crystal; system; theory; remark; shortest bond length O-Al [Å]; longest bond length O-Al [Å]; hydrogen-bond length from H to its acceptor (accepted from N) [Å]
a-Al2O3 functionalized with OH at 7.2 groups/nm²; "surface O atom (bonded to 2 Al; accepting an H bond from N; 2.4 Å below the adsorbate-free surface's top heavy atom) beside reacted Mo(NtBu)2(NMe2)2 (turned into C12H31MoN4 (with H from the slab, on O)), adsorption density 0.45 nm⁻²"; r²SCAN+rVV10; "one small patch, and a learned potential made the glass; the surface is metastable, as it has a lower form; other products may be lower"; 1.74; 1.79; 1.82